Calculated properties

r2SCAN meta-GGA run on Mg6Cd2SeS7 in P-4m2, (001) surface finished: surface energy = 0.61 J/m2
r2SCAN meta-GGA run on ScTi2Ru3 in Cmmm, (100) surface finished: surface energy = 2.60 J/m2
r2SCAN meta-GGA run on SnMg2GeSb4(103) slab in I-4 finished: surface energy = 0.55 J/m2
r2SCAN+rVV10 run on Cd5P2I4(10-11) slab in P31m finished: surface energy = 0.34 J/m2
r2SCAN meta-GGA run on Zn3HgSb8(103) slab in P21 finished: surface energy = 0.42 J/m2
r2SCAN meta-GGA run on CuIr2HfMg2(103) slab in P4/mmm finished: surface energy = 1.62 J/m2
r2SCAN meta-GGA run on β-Si3N4(12-30) slab finished: surface energy = 2.44 J/m2; vs experiment: Si3N4 (phase not stated): mean surface energy 1.8 J/m² (powder, clean, not oxidised)
r2SCAN+rVV10 run on BiLaO2Te(110) slab in Cmcm finished: surface energy = 0.74 J/m2
r2SCAN meta-GGA run on CdMg2As2(112) slab in I41/acd finished: surface energy = 0.49 J/m2
r2SCAN meta-GGA run on Cu2SrSi(10-14) slab in R-3m finished: surface energy = 0.98 J/m2
r2SCAN+U run on Mg2MnNb2O8 in C2/c, (201) surface finished: surface energy = 1.14 J/m2
r2SCAN meta-GGA run on In2AsSe in P4/mmm, (100) surface finished: surface energy = 0.45 J/m2
r2SCAN meta-GGA run on IrZr5Sb3(0001) slab in P63/mcm finished: surface energy = 1.36 J/m2
r2SCAN+rVV10 run on IrPS(201) slab in P213 finished: surface energy = 2.33 J/m2
r2SCAN meta-GGA run on IrNaO2(0001) slab in R-3m (remark: may be polar) finished: surface energy = 1.65 J/m2
r2SCAN meta-GGA run on Au2Na4O(103) slab in I4/mmm finished: surface energy = 0.39 J/m2
r2SCAN meta-GGA run on ramsdellite-type TiO2(001) slab finished: surface energy = 0.59 J/m2; vs experiment: TiO2 (rutile, P42/mnm): mean surface energy 2.2 J/m² (surface enthalpy)
r2SCAN meta-GGA run on BeS3(100) slab in I-43m finished: surface energy = 0.49 J/m2
DFT (PBEsol) run on Ni4GeTe2(0001) slab in R-3m, non-spin-polarized finished: surface energy = 0.15 J/m2
DFT (PBEsol) run on Al5Y3Si(10-10) slab in P-62m finished: surface energy = 1.28 J/m2
r2SCAN meta-GGA run on Al10NiMgTl2F36(11-20) slab in P3m1 finished: surface energy = 0.83 J/m2
r2SCAN+rVV10 run on cubic NaCs2SbCl6(100) slab finished: surface energy = 0.24 J/m2
r2SCAN+rVV10 run on Sn3As4(411) slab in P-43m (remark: may be polar) finished: surface energy = 0.74 J/m2
r2SCAN+rVV10 run on LiIn3AlP3TeS in Imm2, (010) surface finished: surface energy = 0.71 J/m2
r2SCAN+rVV10 run on BiAsTeSeS in R3m, (0001) surface finished: surface energy = 0.18 J/m2
r2SCAN meta-GGA run on AlInZnGeSb4(312) slab in I-4 (remark: may be polar) finished: surface energy = 0.64 J/m2
r2SCAN+rVV10 run on Zn2CdAs2(101) slab in P42/nmc finished: surface energy = 0.45 J/m2
r2SCAN meta-GGA run on LiCl(21-30) slab in P63mc finished: surface energy = 0.27 J/m2
r2SCAN meta-GGA run on AlFe2Ge2(102) slab in P-4c2 finished: surface energy = 1.03 J/m2
r2SCAN meta-GGA run on Ni2BaGe(0001) slab in P63/mmc, alternative slab cut, spin polarization off finished: surface energy = 0.99 J/m2
r2SCAN meta-GGA run on Mg2Y2NaAsS4(31-2) slab in C2/m finished: surface energy = 0.50 J/m2
r2SCAN meta-GGA run on BiKP2S6(001) slab in P21 finished: surface energy = 0.19 J/m2